Simulation summary

compound  case  functional  shortest nonbonded H···F distance between adsorbate H and surface F [Å]  largest-magnitude change in Co-Co bond length on adsorption (signed) [Å]
dicobalt hexacarbonyl tert-butylacetylene adsorbed on fluorinated α-Al2O3(0001), with 15.3 bridging F per nm²  0.73 intact molecules per nm²  r2SCAN+rVV10  2.31  0.011